r2SCAN+rVV10 run on strontium magnesium bismuth iodide SrMgBiI [#166] finished: electron density-of-states effective mass = 1.3 m_e, electron effective density of states (Nc) at room temperature = 3.7e+19 per cm³, gap to the next-higher conduction band = 0.40 eV, hole effective mass m_p* = 0.91 m_e, hole DOS effective mass = 2.0 m_e, hole effective density of states (Nv) at room temperature = 7.3e+19 per cm³
r²SCAN run on RbPbClF2 [#63] finished: electron density-of-states effective mass = 1.9 m_e, electron effective density of states (Nc) at room temperature = 6.7e+19 per cm³, gap to the next-higher conduction band = 0.74 eV, hole effective mass m_p* = 12 m_e, hole DOS effective mass = 21 m_e, hole effective density of states (Nv) at room temperature = 2.4e+21 per cm³
r2SCAN+rVV10 run on RbIrH2Cl8 [#2] finished: electron density-of-states effective mass = 15 m_e, electron effective density of states (Nc) at room temperature = 1.4e+21 per cm³, gap to the next-higher conduction band in the same spin channel = 0.00 eV, hole effective mass m_p* = 6.7 m_e, hole DOS effective mass = 8.5 m_e, hole effective density of states (Nv) at room temperature = 6.2e+20 per cm³
r2SCAN+U+rVV10 run on potassium zinc manganese chloride KZnMnCl5 [#15] finished: electron density-of-states effective mass = 0.52 m_e, electron effective density of states (Nc) at room temperature = 9.5e+18 per cm³, gap to the next-higher conduction band in the same spin channel = 0.34 eV, hole effective mass m_p* = 7.1 m_e, hole DOS effective mass = 8.3 m_e, hole effective density of states (Nv) at room temperature = 6e+20 per cm³
r²SCAN run on CdThV2O8 [I-4m2] finished: electron density-of-states effective mass = 1.5 m_e, electron effective density of states (Nc) at room temperature = 4.7e+19 per cm³, gap to the next-higher conduction band = 0.10 eV, hole effective mass m_p* = 4.9 m_e, hole DOS effective mass = 7.1 m_e, hole effective density of states (Nv) at room temperature = 4.8e+20 per cm³
r2SCAN+U+rVV10 run on cesium magnesium manganese chloride CsMgMnCl6 [#5] finished: electron density-of-states effective mass = 6.6 m_e, electron effective density of states (Nc) at room temperature = 4.2e+20 per cm³, gap to the next-higher conduction band in the same spin channel = 4.76 eV, energy of the opposite-spin conduction band minimum above the CBM = 2.61 eV, hole effective mass m_p* = 12 m_e, hole DOS effective mass = 5.9 m_e
r2SCAN+rVV10 run on rubidium technetium chloride Rb3TcCl7 [#8] finished: electron density-of-states effective mass = 22 m_e, electron effective density of states (Nc) at room temperature = 2.5e+21 per cm³, gap to the next-higher conduction band in the same spin channel = 0.00 eV, hole effective mass m_p* = 20 m_e, hole DOS effective mass = 11 m_e, hole effective density of states (Nv) at room temperature = 9.3e+20 per cm³
r2SCAN+rVV10 run on gallium hafnium bromide Ga3HfBr7 [#8] finished: electron density-of-states effective mass = 5.2 m_e, electron effective density of states (Nc) at room temperature = 3e+20 per cm³, gap to the next-higher conduction band = 0.12 eV, hole effective mass m_p* = 1.5 m_e, hole DOS effective mass = 3.0 m_e, hole effective density of states (Nv) at room temperature = 1.3e+20 per cm³
r2SCAN+rVV10 run on C4H14Ga2N2Se5 [#15] finished: electron density-of-states effective mass = 4.3 m_e, electron effective density of states (Nc) at room temperature = 2.2e+20 per cm³, gap to the next-higher conduction band = 0.97 eV, hole effective mass m_p* = 3.9 m_e, hole DOS effective mass = 5.1 m_e, hole effective density of states (Nv) at room temperature = 2.9e+20 per cm³
r²SCAN run on strontium bismuth indium oxide SrBiIn2O6 [#146] finished: electron density-of-states effective mass = 3.8 m_e, electron effective density of states (Nc) at room temperature = 1.9e+20 per cm³, gap to the next-higher conduction band in the same spin channel = 3.02 eV, hole effective mass m_p* = 7.5 m_e, hole DOS effective mass = 11 m_e, hole effective density of states (Nv) at room temperature = 9.6e+20 per cm³
r2SCAN+rVV10 run on Rb3Ac2BiS6 [C2/m] finished: electron density-of-states effective mass = 1.7 m_e, electron effective density of states (Nc) at room temperature = 5.7e+19 per cm³, gap to the next-higher conduction band = 0.22 eV, hole effective mass m_p* = 3.6 m_e, hole DOS effective mass = 9.8 m_e, hole effective density of states (Nv) at room temperature = 7.6e+20 per cm³
r2SCAN+rVV10 run on C17H8Br2F4O2 [#2] finished: electron density-of-states effective mass = 3.9 m_e, electron effective density of states (Nc) at room temperature = 2e+20 per cm³, gap to the next-higher conduction band = 0.02 eV, hole effective mass m_p* = 7.7 m_e, hole DOS effective mass = 6.0 m_e, hole effective density of states (Nv) at room temperature = 3.7e+20 per cm³
r²SCAN run on cadmium tin oxide Cd2SnO4 [#55] finished: electron density-of-states effective mass = 0.18 m_e, electron effective density of states (Nc) at room temperature = 2e+18 per cm³, gap to the next-higher conduction band = 2.94 eV, hole effective mass m_p* = 2.9 m_e, hole DOS effective mass = 7.4 m_e, hole effective density of states (Nv) at room temperature = 5.1e+20 per cm³
r²SCAN run on Mg-Ti-Ir-Ga compound MgTiIrGa [#216] finished: electron density-of-states effective mass = 9.2 m_e, electron effective density of states (Nc) at room temperature = 7e+20 per cm³, gap to the next-higher conduction band = 0.02 eV, hole effective mass m_p* = 0.89 m_e, hole DOS effective mass = 3.6 m_e, hole effective density of states (Nv) at room temperature = 1.7e+20 per cm³
r²SCAN run on half-Heusler LiMgP [F-43m] finished: electron density-of-states effective mass = 0.70 m_e, electron effective density of states (Nc) at room temperature = 1.5e+19 per cm³, gap to the next-higher conduction band = 1.99 eV, hole effective mass m_p* = 0.72 m_e, hole DOS effective mass = 2.9 m_e, hole effective density of states (Nv) at room temperature = 1.2e+20 per cm³
r²SCAN run on CuScOS [P2221] finished: electron density-of-states effective mass = 1.5 m_e, electron effective density of states (Nc) at room temperature = 4.6e+19 per cm³, gap to the next-higher conduction band = 0.10 eV, hole effective mass m_p* = 1.8 m_e, hole DOS effective mass = 3.7 m_e, hole effective density of states (Nv) at room temperature = 1.8e+20 per cm³
r2SCAN+rVV10 run on thallium yttrium uranium telluride Tl4Y3UTe8 [#166] finished: electron density-of-states effective mass = 2.2 m_e, electron effective density of states (Nc) at room temperature = 8.1e+19 per cm³, gap to the next-higher conduction band in the same spin channel = 0.00 eV, hole effective mass m_p* = 16 m_e, hole DOS effective mass = 11 m_e, hole effective density of states (Nv) at room temperature = 8.8e+20 per cm³
r2SCAN+rVV10 run on Cs2ReI6 [Fm-3m] finished: electron density-of-states effective mass = 1.9 m_e, electron effective density of states (Nc) at room temperature = 6.5e+19 per cm³, gap to the next-higher conduction band in the same spin channel = 0.17 eV, hole effective mass m_p* = 1.1 m_e, hole DOS effective mass = 3.0 m_e, hole effective density of states (Nv) at room temperature = 1.3e+20 per cm³
r2SCAN+rVV10 run on C30H30HgN4 [#2] finished: electron density-of-states effective mass = 2.4 m_e, electron effective density of states (Nc) at room temperature = 9.2e+19 per cm³, gap to the next-higher conduction band = 0.32 eV, hole effective mass m_p* = 5.7 m_e, hole DOS effective mass = 9.1 m_e, hole effective density of states (Nv) at room temperature = 6.8e+20 per cm³
r²SCAN run on BaLaGaO4 [P21/m] finished: electron density-of-states effective mass = 0.78 m_e, electron effective density of states (Nc) at room temperature = 1.7e+19 per cm³, gap to the next-higher conduction band = 0.74 eV, hole effective mass m_p* = 2.3 m_e, hole DOS effective mass = 4.9 m_e, hole effective density of states (Nv) at room temperature = 2.7e+20 per cm³
r2SCAN+rVV10 run on C10H9Cl2NO3 [#2] finished: electron density-of-states effective mass = 4.9 m_e, electron effective density of states (Nc) at room temperature = 2.8e+20 per cm³, gap to the next-higher conduction band = 0.01 eV, hole effective mass m_p* = 12 m_e, hole DOS effective mass = 13 m_e, hole effective density of states (Nv) at room temperature = 1.2e+21 per cm³
r2SCAN+rVV10 run on thallium lanthanum praseodymium sulfide Tl2LaPrS4 [#10] finished: electron density-of-states effective mass = 1.6 m_e, electron effective density of states (Nc) at room temperature = 5.2e+19 per cm³, gap to the next-higher conduction band = 0.05 eV, hole effective mass m_p* = 0.40 m_e, hole DOS effective mass = 0.41 m_e, hole effective density of states (Nv) at room temperature = 6.6e+18 per cm³
r2SCAN+U+rVV10 run on NH4FeBr3 [#1] finished: electron density-of-states effective mass = 4.7 m_e, electron effective density of states (Nc) at room temperature = 2.5e+20 per cm³, gap to the next-higher conduction band in the same spin channel = 0.02 eV, hole DOS effective mass = 24 m_e, hole effective density of states (Nv) at room temperature = 3e+21 per cm³, E(VB) − E(VB−1) in the spin channel of the valence-band maximum = 0.00 eV
r2SCAN+U run on sodium vanadium oxide NaV4O8 [#8] finished: electron density-of-states effective mass = 9.1 m_e, electron effective density of states (Nc) at room temperature = 6.9e+20 per cm³, gap to the next-higher conduction band in the same spin channel = 0.07 eV, energy of the opposite-spin conduction band minimum above the CBM = 0.83 eV, hole effective mass m_p* = 8.7 m_e, hole DOS effective mass = 9.2 m_e
r²SCAN run on strontium neptunium oxide Sr3NpO6 [#148] finished: electron density-of-states effective mass = 26 m_e, electron effective density of states (Nc) at room temperature = 3.2e+21 per cm³, gap to the next-higher conduction band in the same spin channel = 0.00 eV, energy of the opposite-spin conduction band minimum above the CBM = 0.01 eV, hole DOS effective mass = 29 m_e, hole effective density of states (Nv) at room temperature = 3.9e+21 per cm³
r²SCAN run on K3(B12H12)Cl [#166] finished: electron density-of-states effective mass = 0.46 m_e, electron effective density of states (Nc) at room temperature = 8e+18 per cm³, gap to the next-higher conduction band = 0.66 eV, hole effective mass m_p* = 3.8 m_e, hole DOS effective mass = 8.0 m_e, hole effective density of states (Nv) at room temperature = 5.7e+20 per cm³
r2SCAN+rVV10 run on ZnC2H6 [#14] finished: electron density-of-states effective mass = 2.4 m_e, electron effective density of states (Nc) at room temperature = 9.3e+19 per cm³, gap to the next-higher conduction band = 0.17 eV, hole effective mass m_p* = 1.8 m_e, hole DOS effective mass = 8.4 m_e, hole effective density of states (Nv) at room temperature = 6.1e+20 per cm³
r²SCAN run on LiCuHfSe3 [P21/m] finished: electron density-of-states effective mass = 0.87 m_e, electron effective density of states (Nc) at room temperature = 2e+19 per cm³, gap to the next-higher conduction band = 0.32 eV, hole effective mass m_p* = 0.82 m_e, hole DOS effective mass = 1.9 m_e, hole effective density of states (Nv) at room temperature = 6.8e+19 per cm³
r²SCAN run on Ba3(SeO3)2Br2 [#15] finished: electron density-of-states effective mass = 1.7 m_e, electron effective density of states (Nc) at room temperature = 5.5e+19 per cm³, gap to the next-higher conduction band = 0.21 eV, hole effective mass m_p* = 7.4 m_e, hole DOS effective mass = 12 m_e, hole effective density of states (Nv) at room temperature = 1.1e+21 per cm³
r2SCAN+rVV10 run on Ta3SI7 [P3m1] finished: electron density-of-states effective mass = 1.2 m_e, electron effective density of states (Nc) at room temperature = 3.3e+19 per cm³, gap to the next-higher conduction band = 1.13 eV, hole effective mass m_p* = 4.9 m_e, hole DOS effective mass = 12 m_e, hole effective density of states (Nv) at room temperature = 1e+21 per cm³
r2SCAN+rVV10 run on barium lanthanum silver sulfide BaLaAgS3 [#12] finished: electron density-of-states effective mass = 0.54 m_e, electron effective density of states (Nc) at room temperature = 9.9e+18 per cm³, gap to the next-higher conduction band = 0.47 eV, hole effective mass m_p* = 0.86 m_e, hole DOS effective mass = 1.7 m_e, hole effective density of states (Nv) at room temperature = 5.6e+19 per cm³
r2SCAN+U run on calcium silver nickel fluoride CaAgNiF6 [#15] finished: electron density-of-states effective mass = 4.5 m_e, electron effective density of states (Nc) at room temperature = 2.4e+20 per cm³, gap to the next-higher conduction band in the same spin channel = 0.08 eV, energy of the opposite-spin conduction band minimum above the CBM = 3.98 eV, hole effective mass m_p* = 2.8 m_e, hole DOS effective mass = 2.6 m_e